First-principles data

According to PBEsol on rescaled r2SCAN geometries, an isolated [101̄0] wire in vacuum, 0.92 nm in diameter, of hexagonal molybdenum phosphide [#187] (Mo₁₃P₁₃ per period, 26 atoms in total) (remark: functionals differ widely on its moments) has a max. site magnetic moment of 0.00 μB.

According to a collision-limit estimate on ωB97M(2)//PBE0-D3(BJ), the gas-phase reaction WF5 → WF4 + F (remark: not checked against measurements) has a log10 of an upper bound on the high-pressure rate constant in s⁻¹ at 200 °C of -32.4, a log10 of an upper bound on the high-pressure rate constant in s⁻¹ at 300 °C of -23.9 and a log10 of an upper bound on the high-pressure rate constant in s⁻¹ at 400 °C of -18.0.

At the PBEsol Born charges level, the cell's unreacted O-H bonds (2, held in place) around the step O-H* + (O)2HfCl2* → (O)3HfCl* + HCl (earlier: HfCl4 binds at O-H and loses Cl as HCl, then the grafted group loses Cl as HCl to another O-H) on amorphous SiO₂ surface carrying 4.1 × 10¹⁴ OH/cm² (1.5 nm² supercell) (remark: not checked against measurements; one small patch, and a learned potential made the glass; rough, from few k-points) shows a total integrated IR intensity of their stretching bands before the step (out-of-plane polarization) of 14 km/mol.

At the r2SCAN+rVV10//rev-vdW-DF2 level, CH₃C(CH₂)N_ads on cobalt (0001) (remark: the same calculation in rev-vdW-DF2 missed its lab check) shows a formation energy taking CH₄(g), NH₃(g) and H₂(g) as reference states of 2.42 eV.